LaYCu2 (Fm-3m), (110) surface, thickness t = 12.4 Å
functional: PBEsol
E_surf: 1.0 J m-2

TiAgAl2 (P4mm), (110) surface, thickness t = 10.5 Å
functional: LDA
remark: doubtful: it includes the strain energy of another functional's geometry
E_surf: 1.5 J m-2